Computed values

1. uncovered (111) face of rhodium, surface Rh atom (bonded to 9 Rh, and to N of the adsorbate; 0.1 Å above the adsorbate-free surface's top heavy atom; one of 3 alike) beside intact adsorbed NH, adsorbate coverage of 1.01 per nm²: PBEsol ΔSCF on r²SCAN+rVV10 geometries Rh 3d5/2 binding energy (referenced to the Fermi level, calibrated to one measured line) 307.11 eV, ΔBE(Rh 3d5/2) vs. the substrate peak -0.11 eV